[DFT (r2SCAN)] interstitial C at the Σ5 (210)[001] symmetric tilt grain boundary in fluorite NiSi2, one solute atom per 1.30 nm² (remark: not checked against measurements; the cut leaves faces that lie above the crystal's plain ones): Rice-Wang change in the work of separation per solute atom (negative if embrittling) (solute at its most stable site on either fracture surface) = 0.38 eV, change in the work of separation per area (solute at its most stable site on either fracture surface) = 0.05 J/m², free-surface segregation energy from an interstitial site in bulk NiSi2 (negative if bound) (solute at its most stable site on either fracture surface) = -2.51 eV
[transition-state theory on rev-vdW-DF2//r2SCAN+rVV10] OH-terminated amorphous SiO2 (4.1 OH nm⁻²), bis(ethylcyclopentadienyl)ruthenium adsorbed on a full inhibitor layer of bis(dimethylamino)dimethylsilane (bound by SiMe2(NMe2)2 + H* → SiC4H12N* + C2H7N; 2.1 per nm²), lateral cell area 1.45 nm², under 10 Pa of gas (remark: not checked against measurements; one patch of a glass that a learned potential made; the slab has a lower form; with estimated vibrations): log10 of the equilibrium fractional coverage by the intact molecule, ignoring reactions (250 °C) = -8.0
[rev-vdW-DF2] Al–Cl bond cleavage in Al(N(CH3)2)Cl* to give Al(N(CH3)2)* + Cl* on Al-terminated γ-TiAl(110): Al-Cl distance in the transition state (breaking bond) = 3.62 Å, magnitude of the transition state's imaginary frequency (rigid slab) = 58 cm-1, net Bader charge on the adsorbate in the transition state = -1.54 e, zero-point correction to the forward barrier = -0.02 eV
[r2SCAN-D4//PBE0-D3(BJ)] gas-phase reaction [Al(NMe2)3]2 → 2 Al(NMe2)3 (remark: not checked against measurements): dissociation enthalpy at 298 K = 194.6 kJ/mol
[DFT (LDA)] (La, Sc) co-substituted perovskite SrTiO3 (2 La on Sr sites and 2 Sc on Ti sites per 8 formula units), single quasirandom supercell relaxed to zero stress, Cc, pseudocubic axes ordered a ≤ b ≤ c (remark: not checked against measurements; the cell is polar, so this may be a frozen ferroelectric's response; its symmetry isn't settled; omits the quantum motion that keeps real SrTiO3 non-polar; includes local shifts around the defects): ionic polarization from formal charges = 15.1 μC/cm²
[r2SCAN+rVV10] pristine C54 TiSi2(001), surface Si atom (bonded to 2 Si and 3 Ti, and to O and C of the adsorbate; level with the adsorbate-free surface's top heavy atom) beside intact adsorbed CoCp(CO)2, 0.64 nm⁻² coverage (remark: the thin slab distorts; the surface is metastable, as it has a lower form; at best metastable, as a reacted form is lower; a bond of the surface opens): shortest bond length Si-Si = 2.45 Å, longest bond length Si-Si = 2.57 Å, shortest bond length Si-Ti = 2.61 Å, longest bond length Si-Ti = 2.66 Å, bond length Si-O (to the adsorbate) = 1.78 Å, bond length Si-C (to the adsorbate) = 2.07 Å
[HSE06 ΔSCF on r2SCAN geometries] InGaZnO4 (indium gallium zinc oxide) [P2/m, #10], Ga_i, Ga and Zn ordered in rows, charge +3, atom: Ga with 5 O at 1.86 to 2.05 Å and 1 Zn at 2.61 Å, part of the defect (remark: such values missed their lab check, which had only other elements; metastable, as the same atoms form a lower defect): core-level Ga 2p binding-energy shift (relative to the perfect crystal) = 1.38 eV
[ωB97X-D3(BJ)] gaseous W(CO)4(NCMe)⁺, doublet, cation of: (acetonitrile)tetracarbonyltungsten: highest Hirshfeld spin population on one carbonyl ligand = 0.18, Hirshfeld spin population on the acetonitrile ligand = 0.04